Computed values

Crystal & Case & Theory & Remark & Surface stress along the cell's 5.25 Å edge (positive if tensile) [N/m] & Surface stress perpendicular to the cell's 5.25 Å edge (positive if tensile) [N/m] & Magnitude of the shear surface stress along the cell's 5.25 Å edge [N/m] \\
\hline
free-standing HfO2 slab (parent phase: monoclinic P21/c, orientation: (110), cation layers: 8) & top and bottom surfaces each with 1 × (3 O exchanged for 2 N) per 38 Å² cell & r2SCAN+rVV10 & not checked against measurements & -1.40 & 1.92 & 0.08 \\
a free-standing (011) film of 12 cation layers cut from polar orthorhombic (Pca21) Hf0.5Zr0.5O2 & polar axis c, Hf and Zr in alternate planes, 1×2 cell, with 1 × (O²⁻ added on the positive face and O²⁻ taken off on the negative face) per 75 Å² cell & r2SCAN+rVV10 & not checked against measurements & -0.44 & 5.38 & 0.26 \\